Calculated properties

Within transition-state theory on optB88-vdW//r2SCAN+rVV10, the reaction HfCl4 → HfCl3* + Cl* at a full inhibitor layer of (dimethylamino)trimethylsilane (bound by SiMe3(NMe2) → SiC5H14N* + H*; 2.7 per nm²) on bare Si-Co-Si-terminated CoSi₂(111) surface (A = 1.10 nm², P = 10 Pa) (remark: not checked against measurements; a surface atom is drawn up, over an unknown barrier; from a constrained structure, not a true saddle; the top may be a constrained point on the way into the layer; with estimated vibrations) is found to have an Arrhenius activation energy Ea with the adsorbed state as initial state, T = 250 °C of 1.74 eV, a common logarithm of the forward reaction rate coefficient (per second, from the adsorbed state) at 250 °C of -4.7, a base-10 logarithm of the reverse rate coefficient in s⁻¹ at 250 °C of 3.5 and a log10(r_fwd / s⁻¹) per site at 250 °C, reverse reaction neglected of -13.4.